Compound & Case & Method & Remark & Result \\
\hline
interstitial H near the interface of SiO2 on the polar faces of 4H-SiC & 0.3 Å into the amorphous SiO2 from interface 2, the C face, (000-1), of 4H-SiC against SiO2, bonded to 1 C + 1 Si at charge +1, bonded to 1 Si at charge -1 & HSE & one site in one model; not converged with the cell's size; its depth differs with its charge; this method missed its lab check; includes rebonding & vertical level above valence band of 4H-SiC (charge 0 to -1) 3.88 eV; relaxation energy after the vertical transition (charge 0 to -1) 1.86 eV; mass-weighted displacement ΔQ between the charge states (0/-1) 13.5 amu^½ Å \\
amorphous In-Ga-Zn-O (In:Ga:Zn = 1:3:6) & O atom (bonded to 2 Ga and 1 Zn; 2.97 Å from the defect) at interstitial H (charge -1; as H on metal; nearest metals Ga at 1.6 Å, Ga at 2.3 Å, Zn at 2.6 Å, Zn at 3.1 Å and Zn at 3.3 Å) & HSE06 on r²SCAN geometries & such values missed their lab check; a learned potential made the glass; usually not the lowest form at this charge & quadrupole coupling C_Q of ¹⁷O 4.99 MHz \\
(11-25)[1-100] STGB in hcp Hf & - & r²SCAN & not checked against measurements; a lower structure may exist; may depend on the cell's size & work of separation to the crystal's plain, relaxed faces 3.50 J/m² \\
Nb(110) with 3.3×10¹⁴ F/cm² on its terrace & etch step *NbOF + *F → NbOF2(g) (the Nb is an adatom, and takes F from the terrace), 1.23 nm² cell & RPBE//r²SCAN+rVV10 & not checked against measurements; a higher saddle may lie on the way; its electronic state is in doubt; the product is barely a minimum & reverse barrier (from the adsorbed products) 0.04 eV \\